Compound & Symmetry & Case & Functional & Remark & Result \\
\hline
H loss from CH$_{3}$CH* to give CH$_{3}$C* and H* on the Si-terminated (10$\bar{1}$1) facet of hexagonal-phase MoSi$_{2}$ & - & - & RPBE//rev-vdW-DF2 & - & activation energy from the adsorbed reactant 0.98 eV \\
Ru_Ta defect 4.2 Å beneath the Si-terminated (10$\bar{1}$2) surface of TaSi$_{2}$ & - & - & RPBE on rescaled rev-vdW-DF2 geometries & the same calculation in rev-vdW-DF2 missed its lab check on pure metals & substitutional formation energy E$_{form}$ (Ru supplied by solid ruthenium, Ta removed to solid tantalum) 0.65 eV \\
ML NbOCl$_{2}$ (structure type: NbOI$_{2}$) & - & biaxial strain of +2%, optimized from a polar starting geometry & PBEsol with spin-orbit coupling & not checked against measurements & calculated E$_{gap}$ 0.92 eV \\
In-Ga-Zn oxide (amorphous, 3:2:1 metal atomic ratio) & - & O atom (bonded to 2 In and 2 Ga; 3.46 Å from the defect) at interstitial H (charge +1; as a hydroxyl; nearest metals In at 2.5 Å, In at 2.7 Å, In at 2.7 Å, In at 2.9 Å and Ga at 2.9 Å) & r2SCAN meta-GGA & such values missed their lab check; a learned potential made the glass & oxygen-17 quadrupolar coupling C_Q 3.87 MHz; EFG asymmetry parameter η 0.41 \\
gaseous NbI4 & - & name: niobium tetraiodide & CCSD(T)//ωB97X-D3(BJ) & not checked against measurements; probably a little low, as the bonds to iodine come out too short & vertical first electron affinity 2.53 eV; anion vertical electron detachment energy (VEDE) 2.91 eV \\
m-ZrO$_{2}$ (010) slab in vacuum (P21/c, 6 cation layers) & - & +1.5% equibiaxial strain, adsorbate-free & HSE06 on r2SCAN+rVV10 geometries & not checked against measurements; the k-mesh can miss a band edge & electron affinity measured from the bulk E$_{C}$ to the mean of the two surface vacuum levels 3.49 eV \\
dissociative ionization of gas-phase HfH$_{2}$Cl by electron impact to give HfHCl⁺ + H + 2e⁻ & - & - & ωB97M-V//ωB97X-D3(BJ) & not checked against measurements & thermochemical reaction threshold ΔE(0 K) 10.37 eV \\
Rh(CH$_{3}$C(O)CHC(CH$_{2}$)O)(C$_{2}$H$_{4}$)$_{2}$(ads) on Rh(111) & - & - & rev-vdW-DF2 & - & shortest Rh(adsorbate)–Rh(surface) bond length 2.58 Å; closest C(ads)–Rh(surf) contact 2.12 Å; closest H(ads)–Rh(surf) contact 2.00 Å; closest O(ads)–Rh(surf) contact 2.12 Å; length of the longest Rh-C bond within the adsorbed species 2.17 Å; maximum C-C bond length within the adsorbate 1.51 Å \\
the reaction cyclo[CH(SiCl3)CHCHCHCH]* → (Cp)* + SiCl3* on Co/Si-terminated CoSi(100) & - & - & rev-vdW-DF2 & - & transition-state Si–C bond length for the bond being broken 2.62 Å; ν$_{imag}$ of the transition state (magnitude, slab frozen) 152 cm⁻¹; total net Bader charge of the adsorbed species in the TS geometry -1.14 e; ZPE(TS) − ZPE(reactant state) -0.05 eV \\
GeSi3 & P-4m2 & Y on Ge's site, an ordered alloy & HSE06 hybrid DFT & this charge state isn't settled & nearest-neighbour Y–Si distance, charge state +1 2.69 Å; Y dopant offset from the lattice site at q = +1 0.93 Å \\
an isolated pair of neutral Se and Ba atoms & - & lowest electronic state found, relative to the separate atoms & scalar-relativistic CCSD(T) & not checked against measurements & two-body interaction energy at 1.3 Å separation 75.04 eV; two-body interaction energy at 1.4 Å separation 51.21 eV; two-body interaction energy at 1.5 Å separation 34.58 eV; two-body interaction energy at 1.6 Å separation 23.22 eV; two-body interaction energy at 1.8 Å separation 9.460 eV; two-body interaction energy at 2 Å separation 2.337 eV \\
molybdenum thermal ALD on the Mo(110) surface by alternating Mo(C$_{6}$H$_{6}$)$_{2}$ and HCOOH pulses & - & doses: 10 Pa for 2 s then 100 Pa for 10 s, with 5 s purges & a mean-field microkinetic model on RPBE//rev-vdW-DF2 (worse than guessing on published processes) & this model missed its lab check; the model has no sink for the precursor's carbon, so any that stays limits growth; saturation is unsure, as dense layers rebuild the surface; self-limited growth, with solid Mo4O11 favoured; growth that counts as self-limited may still rise with the dose & net Mo growth per cycle at 200 °C 3.1 atoms/nm² \\